compound, symmetry, functional, result
Ba2MgZn3Sn4, No. 115, r²SCAN, ⟨V_Bader⟩(Ba) 28.1 Å^3; ⟨V_Bader⟩(Mg) 7.8 Å^3; ⟨V_Bader⟩(Zn) 20.2 Å^3; ⟨V_Bader⟩(Sn) 34.8 Å^3
Am2Ti2O7, No. 36, r²SCAN, energy above the ground-state hull 0.0 meV per atom; cohesive energy Ec 6.44 eV per atom; ρ 8.58 g/cm3; formation enthalpy with spin-orbit coupling -3.384 eV per atom
Sr2PtZn2, No. 12, r²SCAN, bulk modulus B0 40 GPa
VCr3, No. 63, r²SCAN, on-site magnetic moment m_V -1.35 Bohr magnetons